Calculated properties

Q: What does r2SCAN meta-GGA give for ordered SrPd2In1.5Ga0.5 [P-4m2, No. 115]?
A: The absorption cross section per unit volume of a small sphere in water from 400 to 700 nm is 36 μm²/μm³ and the absorption cross section per unit volume of a small sphere in water from 700 to 1350 nm is 3.9 μm²/μm³.

Q: What does r2SCAN meta-GGA give for TaMn [Pm-3m]?
A: The absorption cross section per unit volume of a small sphere in water from 400 to 700 nm is 6.6 μm²/μm³ and the absorption cross section per unit volume of a small sphere in water from 700 to 1350 nm is 1.8 μm²/μm³.

Task: estimate the r2SCAN meta-GGA result for Cu11Y3 [Immm, No. 71].
Answer: absorption cross section per unit volume of a small sphere in water from 400 to 700 nm 21 μm²/μm³ and absorption cross section per unit volume of a small sphere in water from 700 to 1350 nm 4.3 μm²/μm³

Q: What does r2SCAN meta-GGA give for Mo2Ti6Zr [P-3m1, No. 164]?
A: The absorption cross section per unit volume of a small sphere in water from 400 to 700 nm is 14 μm²/μm³ and the absorption cross section per unit volume of a small sphere in water from 700 to 1350 nm is 3.8 μm²/μm³.

Task: estimate the r2SCAN meta-GGA result for ScSnV [P4/nmm, No. 129].
Answer: absorption cross section per unit volume of a small sphere in water from 400 to 700 nm 14 μm²/μm³ and absorption cross section per unit volume of a small sphere in water from 700 to 1350 nm 4.9 μm²/μm³

Task: estimate the r2SCAN meta-GGA result for Cu2PdSc4Zn [R-3m, No. 166].
Answer: absorption cross section per unit volume of a small sphere in water from 400 to 700 nm 26 μm²/μm³ and absorption cross section per unit volume of a small sphere in water from 700 to 1350 nm 8.8 μm²/μm³

Q: What does r2SCAN meta-GGA give for Ge4Ir3MgY2 [P-4m2, No. 115]?
A: The absorption cross section per unit volume of a small sphere in water from 400 to 700 nm is 22 μm²/μm³ and the absorption cross section per unit volume of a small sphere in water from 700 to 1350 nm is 6.3 μm²/μm³.

Task: estimate the r2SCAN meta-GGA result for CNbSnZr [P-3m1, No. 164].
Answer: absorption cross section per unit volume of a small sphere in water from 400 to 700 nm 14 μm²/μm³ and absorption cross section per unit volume of a small sphere in water from 700 to 1350 nm 6.0 μm²/μm³

Q: What does r2SCAN meta-GGA give for Hf2In [I4/mmm, No. 139]?
A: The absorption cross section per unit volume of a small sphere in water from 400 to 700 nm is 12 μm²/μm³ and the absorption cross section per unit volume of a small sphere in water from 700 to 1350 nm is 4.8 μm²/μm³.

Task: estimate the r2SCAN meta-GGA result for FeMn6Pt [P4/mmm, No. 123].
Answer: absorption cross section per unit volume of a small sphere in water from 400 to 700 nm 11 μm²/μm³ and absorption cross section per unit volume of a small sphere in water from 700 to 1350 nm 4.5 μm²/μm³

Q: What does r2SCAN meta-GGA give for BaSr2CaAu [P4/mmm]?
A: The absorption cross section per unit volume of a small sphere in water from 400 to 700 nm is 47 μm²/μm³ and the absorption cross section per unit volume of a small sphere in water from 700 to 1350 nm is 9.2 μm²/μm³.

Task: estimate the r2SCAN meta-GGA result for Pt4Si4Y3 [Immm, No. 71].
Answer: absorption cross section per unit volume of a small sphere in water from 400 to 700 nm 12 μm²/μm³ and absorption cross section per unit volume of a small sphere in water from 700 to 1350 nm 4.4 μm²/μm³

Task: estimate the r2SCAN meta-GGA result for Sc2Co3Si4 [Cmce].
Answer: absorption cross section per unit volume of a small sphere in water from 400 to 700 nm 15 μm²/μm³ and absorption cross section per unit volume of a small sphere in water from 700 to 1350 nm 5.6 μm²/μm³

Task: estimate the r2SCAN meta-GGA result for Au4GeLa [Cmcm, No. 63].
Answer: absorption cross section per unit volume of a small sphere in water from 400 to 700 nm 21 μm²/μm³ and absorption cross section per unit volume of a small sphere in water from 700 to 1350 nm 5.4 μm²/μm³

Q: What does r2SCAN meta-GGA give for Al2Au2Nd [P4/nmm, No. 129]?
A: The absorption cross section per unit volume of a small sphere in water from 400 to 700 nm is 22 μm²/μm³ and the absorption cross section per unit volume of a small sphere in water from 700 to 1350 nm is 5.7 μm²/μm³.

Task: estimate the r2SCAN meta-GGA result for Nb2V3B6 [Cmmm].
Answer: absorption cross section per unit volume of a small sphere in water from 400 to 700 nm 13 μm²/μm³ and absorption cross section per unit volume of a small sphere in water from 700 to 1350 nm 4.7 μm²/μm³

Q: What does r2SCAN meta-GGA give for CuPtZr2 [P21/m, No. 11]?
A: The absorption cross section per unit volume of a small sphere in water from 400 to 700 nm is 17 μm²/μm³ and the absorption cross section per unit volume of a small sphere in water from 700 to 1350 nm is 4.7 μm²/μm³.

Task: estimate the r2SCAN meta-GGA result for Ga2Pd3Y [P63/mmc, No. 194].
Answer: absorption cross section per unit volume of a small sphere in water from 400 to 700 nm 27 μm²/μm³ and absorption cross section per unit volume of a small sphere in water from 700 to 1350 nm 5.3 μm²/μm³

Q: What does r2SCAN meta-GGA give for LiCaSn [P-6m2]?
A: The absorption cross section per unit volume of a small sphere in water from 400 to 700 nm is 16 μm²/μm³ and the absorption cross section per unit volume of a small sphere in water from 700 to 1350 nm is 4.5 μm²/μm³.

Q: What does r2SCAN meta-GGA give for Ba2Al4Ge3Si [P-4m2]?
A: The absorption cross section per unit volume of a small sphere in water from 400 to 700 nm is 11 μm²/μm³ and the absorption cross section per unit volume of a small sphere in water from 700 to 1350 nm is 5.2 μm²/μm³.

Q: What does r2SCAN meta-GGA give for GePuSr [P4/nmm, No. 129]?
A: The absorption cross section per unit volume of a small sphere in water from 400 to 700 nm is 13 μm²/μm³ and the absorption cross section per unit volume of a small sphere in water from 700 to 1350 nm is 7.9 μm²/μm³.

Q: What does r2SCAN meta-GGA give for Ge2HfRh3 [P63/mmc, No. 194]?
A: The absorption cross section per unit volume of a small sphere in water from 400 to 700 nm is 12 μm²/μm³ and the absorption cross section per unit volume of a small sphere in water from 700 to 1350 nm is 5.4 μm²/μm³.

Q: What does r2SCAN+rVV10 give for BaPd2BiSb [P21/m]?
A: The absorption cross section per unit volume of a small sphere in water from 400 to 700 nm is 27 μm²/μm³ and the absorption cross section per unit volume of a small sphere in water from 700 to 1350 nm is 7.0 μm²/μm³.

Q: What does r2SCAN+rVV10 give for NdPdScTe3 [P21/m, No. 11]?
A: The absorption cross section per unit volume of a small sphere in water from 400 to 700 nm is 11 μm²/μm³ and the absorption cross section per unit volume of a small sphere in water from 700 to 1350 nm is 2.2 μm²/μm³.

Task: estimate the r2SCAN meta-GGA result for AsLaNNi [P4/nmm, No. 129].
Answer: absorption cross section per unit volume of a small sphere in water from 400 to 700 nm 11 μm²/μm³ and absorption cross section per unit volume of a small sphere in water from 700 to 1350 nm 11 μm²/μm³

Task: estimate the r2SCAN meta-GGA result for full-Heusler Rh2MnSb [Fm-3m].
Answer: absorption cross section per unit volume of a small sphere in water from 400 to 700 nm 13 μm²/μm³ and absorption cross section per unit volume of a small sphere in water from 700 to 1350 nm 11 μm²/μm³

Task: estimate the r2SCAN meta-GGA result for CdCu2Zr [Fm-3m, No. 225].
Answer: absorption cross section per unit volume of a small sphere in water from 400 to 700 nm 18 μm²/μm³ and absorption cross section per unit volume of a small sphere in water from 700 to 1350 nm 6.7 μm²/μm³

Task: estimate the r2SCAN meta-GGA result for CuLa2Si3 [Fmmm, No. 69].
Answer: absorption cross section per unit volume of a small sphere in water from 400 to 700 nm 14 μm²/μm³ and absorption cross section per unit volume of a small sphere in water from 700 to 1350 nm 4.8 μm²/μm³

Q: What does r2SCAN+rVV10 give for AsSe2SiZr2 [P-4m2, No. 115]?
A: The absorption cross section per unit volume of a small sphere in water from 400 to 700 nm is 11 μm²/μm³ and the absorption cross section per unit volume of a small sphere in water from 700 to 1350 nm is 6.2 μm²/μm³.

Q: What does r2SCAN meta-GGA give for Cu10ScSr [Pmmm, No. 47]?
A: The absorption cross section per unit volume of a small sphere in water from 400 to 700 nm is 25 μm²/μm³ and the absorption cross section per unit volume of a small sphere in water from 700 to 1350 nm is 3.9 μm²/μm³.

Task: estimate the r2SCAN meta-GGA result for CHf4N2 [C2/m, No. 12].
Answer: absorption cross section per unit volume of a small sphere in water from 400 to 700 nm 17 μm²/μm³ and absorption cross section per unit volume of a small sphere in water from 700 to 1350 nm 6.7 μm²/μm³

Q: What does r2SCAN meta-GGA give for In4Sn [C2/m, No. 12]?
A: The absorption cross section per unit volume of a small sphere in water from 400 to 700 nm is 4.4 μm²/μm³ and the absorption cross section per unit volume of a small sphere in water from 700 to 1350 nm is 1.3 μm²/μm³.